DFT results

GGA-PBE gives AuInAl (space group F-43m) an elastic tensor component C44 of 27.24 GPa, an isotropic Poisson ratio (VRH) of 0.364, a polycrystalline P-wave velocity of 3.536 km/s, a polycrystalline transverse sound velocity of 1.634 km/s and a Θ_D (elastic) of 197.1 K.

SevenNet-l3i5+D3(BJ) (machine-learned potential) predicts that Mo2 S7 Se1 W2 (space group P3m1, #156) has an elastic tensor component C44 of 9.47 GPa and an isotropic Poisson ratio (VRH) of 0.300.